compound; symmetry; system; method; remark; result; lab value
Ge2NiPt; Pmc21; -; DFT-LDA; -; density of states within about 0.2 eV of the Fermi level 0.303 states/eV per atom; -
body-centered tetragonal C; -; neutral C vacancy (VC), 32 atoms per supercell; HSE06 hybrid DFT; -; "theoretical widest gap near the Fermi level 0.278 eV; theoretical gap between filled and empty levels 0.000 eV; largest spin moment on one atom 0.293 μB"; undoped C (phase not stated): band gap 5.47 eV (indirect)
Mg6S2Se3Te; P3m1; Br substituting for Se (site 1 of 3), 1 in 12; WC; doubtful; "net spin moment of the cell 0.000 μB; largest spin moment on one atom 0.000 μB"; -
OSr; -; thin (001)-oriented layer, with a thickness of about 13 Å; GGA-PBEsol; -; "lattice constant a 3.630 Å; mean distance to the nearest neighbour 2.507 Å; height between the outermost atoms 10.21 Å"; -
TeSe11; C2; -; rVV10; -; volume 27.5 Å³/atom; -
LaCuAl3; I4mm; (100) surface, 8.5 Å film; r2SCAN meta-GGA; -; work function 3.97 eV; -
Ge-IV(110) slab; -; 5.0-Å-thick slab passivated with hydrogen; GGA-PBE; -; ionization energy 4.89 eV; -
Ta2NbC3; I4/mmm; (001) surface, 13.3 Å film; SevenNet-0 (machine-learned potential); -; surface energy 1.71 J/m2; -
Ge2NbSi2W(010) slab; Cm; film 9.8 angstroms in thickness; GGA-PBE; -; density of states within about 0.2 eV of the Fermi level 0.509 states/eV per atom; -
Br12LiNaNb2; Pc; -; PBE+D3(BJ); -; lowest optical phonon at the zone centre (negative if imaginary) 18.88 cm⁻¹; -
Ge3Si2Sn; I-4m2; -; MACE-MPA-0 (machine-learned potential); -; "elastic constant C44 33.75 GPa; Poisson's ratio (Hill average) 0.308; Vickers hardness (empirical estimate) 4.251 GPa; longitudinal speed of sound in a polycrystal 4.717 km/s; transverse speed of sound in a polycrystal 2.486 km/s; elastic Debye temperature 287.4 K"; -
Hf3Se5S; -; sheet; DFT-LDA; doubtful; ionization energy 6.67 eV; -
alpha-quartz GeO2(0001) slab; -; film 7.7 angstroms in thickness; PBE0@PBE; -; electron affinity 4.94 eV; -
CoNi3B2; Fmm2; (110) surface, 3.6 Å film; MACE-MPA-0 (machine-learned potential); -; surface energy 2.33 J/m2; -
monoclinic HfO2; P21/c; (001) surface, 7.9 Å film; GGA-PBE; -; ionization energy 7.14 eV; -
MgPb(100) slab; Pmma; film 8.0 angstroms in thickness; r2SCAN+rVV10; doubtful: the k-mesh, or the interpolation on it, may be too coarse; density of states within about 0.2 eV of the Fermi level 0.592 states/eV per atom; -